Computed values

We ran HISS + one-dimensional multiphonon theory with HSE06 coupling on arsenic replacing oxygen in monoclinic hafnium(IV) oxide [No. 14] (O sublattice position coordinated by 4 Hf atoms, mean separation 2.20 Å, total spin magnetization 0 μB (charge state +5), 1 μB (charge state +4), metastable state of the +5 defect) (remark: it has rearranged away from the named sites; one charge is never the lowest (negative U); an unsure charge correction; the host also self-traps holes; the repulsion is overstated; such values missed their lab check badly, and real capture can be far faster) and found that its direct nonradiative multiphonon hole capture cross section at T = 300 K, initial charge state +4 is 7.4e-24 cm².
When rhodium replacing silicon in beta-trisilicon tetranitride (total magnetization (μB): 1 for q = 0, 2 for q = -1) is calculated with r2SCAN + one-dimensional multiphonon theory with HSE06 coupling (remark: from an extrapolated curve; other routes probably dominate; such values missed their lab check badly, and real capture can be far faster), the direct nonradiative multiphonon hole capture cross section at T = 300 K, initial charge state -1 is 5.2e-17 cm².
We ran HISS + one-dimensional multiphonon theory with HSE06 coupling on a vacant indium site in bixbyite diindium trioxide (6-fold O-coordinated In site, mean distance 2.19 Å, total magnetic moment 1 μB for q = 0 and 0 μB for q = -1) (remark: one charge is never the lowest (negative U); other routes probably dominate; such values missed their lab check badly, and real capture can be far faster) and found that its direct multiphonon electron capture cross-section at 300 K, charge state 0 is 6.1e-21 cm².
When lithium replacing gallium in gallium mononitride (total magnetization (μB): 3 for q = +1, 2 for q = 0) is calculated with DD-r2SCAN + one-dimensional multiphonon theory with HSE06 coupling (remark: the same atoms are lower as another defect; the spin is unsure; the carrier changes its orbital on the way; from an extrapolated curve; such values missed their lab check badly, and real capture can be far faster), the direct nonradiative multiphonon hole capture cross section at T = 300 K, initial charge state 0 is 1.5e-14 cm².
We ran HISS + one-dimensional multiphonon theory with HSE06 coupling on tungsten replacing hafnium in hafnium zirconate [No. 7] (total magnetization (μB): 1 for q = -3, 0 for q = -4) (remark: the repulsion is overstated; such values missed their lab check badly, and real capture can be far faster) and found that its direct multiphonon electron capture cross-section at 300 K, charge state -3 is 2.5e-22 cm².
We ran HISS + one-dimensional multiphonon theory with HSE06 coupling on a pair made of zinc replacing gallium and oxygen replacing phosphorus in gallium monophosphide (total magnetization (μB): 1 for q = -1, 0 for q = -2) (remark: one charge is never the lowest (negative U); the pair isn't bound at some charges; one vibration describes it poorly; from an extrapolated curve; other routes probably dominate; such values missed their lab check badly, and real capture can be far faster) and found that its direct nonradiative multiphonon hole capture cross section at T = 300 K, initial charge state -2 is 2.1e-19 cm².
We ran HSE06 + one-dimensional multiphonon theory on carbon at an interstitial site in alpha-aluminum(III) oxide (total magnetization (μB): 0 for q = +2, 1 for q = +1, metastable minimum for q = +2) (remark: the same atoms are lower as another defect; one charge is never the lowest (negative U); from an extrapolated curve; near or past the s-wave limit, so it only shows fast capture; such values missed their lab check badly, and real capture can be far faster) and found that its direct multiphonon electron capture cross-section at 300 K, charge state +2 is 9.7e-14 cm², its direct multiphonon electron capture cross-section at 150 K, charge state +2 is 1.6e-13 cm², its direct multiphonon electron capture cross-section at 450 K, charge state +2 is 8e-14 cm², its electron capture coefficient C_n at 300 K by direct multiphonon capture, initial charge state +2 is 1.8e-06 cm³/s and its E_a of the electron capture cross section around 300 K, defect initially in charge state +2 is -0.01 eV.
When silver replacing gallium in indium gallium zinc oxide [No. 10] (ordered-cation model, N↑ − N↓ equivalent to 1 μB at q = -1 and 0 μB at q = -2) is calculated with DD-r2SCAN + one-dimensional multiphonon theory with HSE06 coupling (remark: depends on where the coupling is taken; such values missed their lab check badly, and real capture can be far faster), the direct multiphonon electron capture cross-section at 300 K, charge state -1 is 7.6e-17 cm².
When nitrogen replacing oxygen in β-gallium sesquioxide [No. 12] (O sublattice position coordinated by 3 Ga atoms, mean separation 1.91 Å, total spin magnetization 1 μB (charge state +2), 0 μB (charge state +1), metastable state of the +1 defect) is calculated with HISS + one-dimensional multiphonon theory with HSE06 coupling (remark: the host also self-traps holes; the repulsion is overstated; such values missed their lab check badly, and real capture can be far faster), the direct nonradiative multiphonon hole capture cross section at T = 300 K, initial charge state +1 is 4.6e-21 cm².
We ran DD-r2SCAN + one-dimensional multiphonon theory with HSE06 coupling on a single vacancy in elemental silicon (total magnetization (μB): 1 for q = -1, 0 for q = -2) (remark: the spin is unsure; a lower electronic state was found; one vibration describes it poorly; such values missed their lab check badly, and real capture can be far faster) and found that its direct multiphonon electron capture cross-section at 300 K, charge state -1 is 6.8e-18 cm².
When hydrogen at an interstitial site in monoclinic zirconium(IV) oxide [No. 14] (total magnetization (μB): 0 for q = +1, 1 for q = 0) is calculated with DD-r2SCAN + one-dimensional multiphonon theory with HSE06 coupling (remark: one charge is never the lowest (negative U); from an extrapolated curve; near or past the s-wave limit, so it only shows fast capture; such values missed their lab check badly, and real capture can be far faster), the direct multiphonon electron capture cross-section at 300 K, charge state +1 is 9.8e-13 cm².
When sulfur replacing silicon in zinc-blende SiGe [No. 216] (chemically ordered alloy, total spin moment of 1 μ_B in the +1 charge state and 0 μ_B in the 0 charge state) is calculated with HSE06 + one-dimensional multiphonon theory (remark: from an extrapolated curve; other routes probably dominate; such values missed their lab check badly, and real capture can be far faster), the direct multiphonon electron capture cross-section at 300 K, charge state +1 is 3.7e-19 cm², the direct multiphonon electron capture cross-section at 150 K, charge state +1 is 6.2e-20 cm², the direct multiphonon electron capture cross-section at 450 K, charge state +1 is 1.8e-18 cm², the electron capture coefficient C_n at 300 K by direct multiphonon capture, initial charge state +1 is 7.5e-12 cm³/s and the E_a of the electron capture cross section around 300 K, defect initially in charge state +1 is 0.09 eV.
When gold replacing silicon in α-quartz silicon(IV) oxide [No. 154] (total magnetization (μB): 1 for q = 0, 0 for q = -1) is calculated with HSE06 + one-dimensional multiphonon theory (remark: the carrier changes its orbital on the way; from an extrapolated curve; other routes probably dominate; depends on where the coupling is taken; such values missed their lab check badly, and real capture can be far faster), the direct nonradiative multiphonon hole capture cross section at T = 300 K, initial charge state -1 is 3.1e-16 cm², the direct nonradiative multiphonon hole capture cross section at T = 150 K, initial charge state -1 is 2.6e-16 cm², the direct nonradiative multiphonon hole capture cross section at T = 450 K, initial charge state -1 is 5.2e-16 cm², the hole capture coefficient C_p at 300 K by direct multiphonon capture, initial charge state -1 is 1.7e-09 cm³/s and the E_a of the hole-capture cross-section σ_p(T) around 300 K (initial charge state q = -1) is 0.02 eV.
We ran HSE06 + one-dimensional multiphonon theory on platinum replacing gallium in gallium monoarsenide (total magnetization (μB): 1 for q = 0, 0 for q = -1) (remark: the spin is unsure; a lower electronic state was found; from an extrapolated curve; other routes probably dominate; such values missed their lab check badly, and real capture can be far faster) and found that its direct nonradiative multiphonon hole capture cross section at T = 300 K, initial charge state -1 is 3.5e-18 cm², its direct nonradiative multiphonon hole capture cross section at T = 150 K, initial charge state -1 is 6.8e-21 cm², its direct nonradiative multiphonon hole capture cross section at T = 450 K, initial charge state -1 is 6.5e-17 cm², its hole capture coefficient C_p at 300 K by direct multiphonon capture, initial charge state -1 is 5.3e-11 cm³/s and its E_a of the hole-capture cross-section σ_p(T) around 300 K (initial charge state q = -1) is 0.21 eV.
We ran r2SCAN + one-dimensional multiphonon theory with HSE06 coupling on germanium replacing nitrogen in aluminium nitride (total magnetization (μB): 1 for q = 0, 0 for q = -1) (remark: from an extrapolated curve; other routes probably dominate; such values missed their lab check badly, and real capture can be far faster) and found that its direct nonradiative multiphonon hole capture cross section at T = 300 K, initial charge state -1 is 3.1e-23 cm².
When a vacant nitrogen site in sinoite (disilicon dinitride oxide) (total magnetization (μB): 0 for q = -1, 1 for q = -2) is calculated with DD-r2SCAN + one-dimensional multiphonon theory with HSE06 coupling (remark: such values missed their lab check badly, and real capture can be far faster), the direct multiphonon electron capture cross-section at 300 K, charge state -1 is 4e-18 cm².
When boron replacing silicon in 4H-carborundum (Si(h) site, total magnetization 1 μ_B (q = 0) and 0 μ_B (q = -1)) is calculated with r2SCAN + one-dimensional multiphonon theory with HSE06 coupling (remark: from an extrapolated curve; near or past the s-wave limit, so it only shows fast capture; such values missed their lab check badly, and real capture can be far faster), the direct nonradiative multiphonon hole capture cross section at T = 300 K, initial charge state -1 is 2.2e-14 cm².
We ran HSE06 + one-dimensional multiphonon theory on Ni on Zn's site in zinc-blende ZnSe [F-43m] (net spin 2 μB at charge 0 and 1 μB at charge -1) (remark: other routes probably dominate; such values missed their lab check badly, and real capture can be far faster) and found that its direct multiphonon electron capture cross-section at 300 K, charge state 0 is 5.8e-20 cm², its direct multiphonon electron capture cross-section at 150 K, charge state 0 is 2.8e-21 cm², its direct multiphonon electron capture cross-section at 450 K, charge state 0 is 3.1e-19 cm², its electron capture coefficient C_n at 300 K by direct multiphonon capture, initial charge state 0 is 1.9e-12 cm³/s and its E_a of the electron capture cross section around 300 K, defect initially in charge state 0 is 0.12 eV.